Calculated properties

Formula & Symmetry & System & Functional & Remark & ΔE_sub [eV] \\
\hline
Mn₂O₇Ta₂ & C2/m & hafnium incorporated on the tantalum sublattice (Hf_Ta), 1 of 6 replaced & r2SCAN+rVV10 & not the ground state & -0.57 \\
Al₄AuRu₃ & Pmmm & germanium incorporated on the aluminum sublattice (Ge_Al) (next to 6 Al and 8 Ru), 1 of 16 replaced & HSE & - & 0.94 \\
Al₉Ca₂La & R3̄m & hafnium incorporated on the calcium sublattice (Hf_Ca), 1 of 8 replaced & optPBE-vdW & doubtful: it includes the strain energy of another functional's geometry & 0.68 \\
Y2TeSe & P4mm & I substituting for Te, 1 in 8 & GGA-PBEsol & - & 0.90 \\
2H-cuprous aluminate & P6₃/mmc & selenium incorporated on the oxygen sublattice (Se_O), 1 of 16 replaced & HSE & doubtful: it includes the strain energy of another functional's geometry & 5.71 \\
ordered Mg₀.₅Cd₀.₅S₀.₅Se₀.₅ & P3m1 & antimony incorporated on the sulfur sublattice (Sb_S) (next to 3 Cd and 1 Mg), 1 of 8 replaced & r²SCAN & - & 3.12 \\
platinum ditelluride (PtTe₂) & P3̄m1 & zirconium incorporated on the platinum sublattice (Zr_Pt), 1 of 9 replaced & GGA-PBEsol & - & -0.07 \\
Zn3Mo2O9 & P21/m & Cd substituting for Mo (site 2 of 2), 1 in 4 & r²SCAN & - & 11.45 \\